DFT results

We ran PBEsol+D3(BJ) on a neutral Cd vacancy (site 6 of 6) in Cd6TeS3Se2 [Cm] (36-atom cell, from the pure elements) (remark: doubtful: it includes the strain energy of another functional's geometry) and found that its formation energy E_f is 3.61 eV.
We ran MACE-MPA-0 (machine-learned potential) on the neutral V_Ta defect in ferroelectric LiTaO3 (40-atom cell, from the pure elements) and found that its formation energy E_f is 17.42 eV.
We ran PBE on a neutral O vacancy (next to 1 W) in WMoO6 [P4mm] (under -1.5% of biaxial strain in the (001) plane, 32-atom cell, from the pure elements) and found that its formation energy E_f is 3.10 eV.
When the neutral V_Cl defect (site 2 of 3) in Li6Cl5Br [P2/m, #10] (24-atom cell, from the pure elements) is calculated with SevenNet-l3i5 (machine-learned potential), the formation energy E_f is 3.31 eV.
We ran r2SCAN on a neutral Au vacancy (6-fold site) in BaAu5 [P6/mmm] (36-atom cell, Au-rich) and found that its formation energy E_f is 0.62 eV.
We ran PBE on the neutral Al_In defect in ordered In0.5Al0.5P0.5Sb0.5 [Pmm2, #25] (32-atom cell, from the pure elements) and found that its formation energy E_f is -0.39 eV.
When a neutral Al vacancy in Ga3AlO6 [R3] (40-atom cell, from the pure elements) is calculated with PW91 (remark: doubtful: it includes the strain energy of another functional's geometry), the formation energy E_f is 12.35 eV.
We ran r²SCAN+rVV10 on the neutral Mo_Ti defect in TiMoN2 [P-6m2, #187] (36-atom cell, from the pure elements) (remark: doubtful: it includes the strain energy of another functional's geometry) and found that its formation energy E_f is 2.09 eV.
When the neutral Cu_i defect in ordered W0.5Mo0.5SeTe [P3m1, #156] (24-atom cell, from the pure elements) is calculated with PBE+D3(BJ), the formation energy E_f is 1.67 eV.
When the neutral Si_Ge defect (site 1 of 6) in ordered Si0.5Ge0.5 [Cm, #8] (36-atom cell, Si-rich) is calculated with r2SCAN (remark: doubtful: it includes the strain energy of another functional's geometry), the formation energy E_f is 0.27 eV.
We ran LDA on the neutral Ga_Sb defect (site 7 of 7) in Ga4Al3Sb7 [R3m, #160] (42-atom cell, from the pure elements) (remark: doubtful: it includes the strain energy of another functional's geometry) and found that its formation energy E_f is 1.60 eV.
When the neutral Cd_i defect in ordered CdTe0.75Se0.25 [P-43m, #215] (32-atom cell, from the pure elements) is calculated with vdW-DF-C09 (remark: doubtful: it includes the strain energy of another functional's geometry), the formation energy E_f is 1.94 eV.
When the neutral As_Al defect (site 2 of 2) in Al2BAs3 [P3m1, #156] (24-atom cell, from the pure elements) is calculated with PBE+D4 (remark: doubtful: it includes the strain energy of another functional's geometry), the formation energy E_f is 2.16 eV.
When the neutral Sn_Hf defect in HfSnO4 [Cmmm, #65] (24-atom cell, from the pure elements) is calculated with PET-OMat-S (machine-learned potential), the formation energy E_f is 5.80 eV.
When the neutral V_Nb defect in a sheet of PdNb2S6 (27-atom cell, from the pure elements) is calculated with r2SCAN, the formation energy E_f is 6.45 eV.
When the neutral V_Ge defect in a sheet of GeBi2Te4 (under +1% of biaxial strain in its plane, 28-atom cell, from the pure elements) is calculated with PBEsol (remark: doubtful), the formation energy E_f is 1.42 eV.